Computed values

NH$_4$WO$_3$ (No. 115), compare: mixture by BEEF-vdW => BEEF-vdW formation energy -1.014 eV atom⁻¹, BEEF-vdW ensemble standard deviation of the formation energy 0.167 eV atom⁻¹, uncertainty in the energy above the competing-phase mixture 69 meV per atom, ensemble fraction with E < E(competing-phase mixture) 9 %
Be$_{24}$Ba$_8$O$_{31}$ (No. 5), compare: mixture by BEEF-vdW => BEEF-vdW formation energy -2.665 eV atom⁻¹, BEEF-vdW ensemble standard deviation of the formation energy 0.329 eV atom⁻¹, uncertainty in the energy above the competing-phase mixture 41 meV per atom, ensemble fraction with E < E(competing-phase mixture) 25 %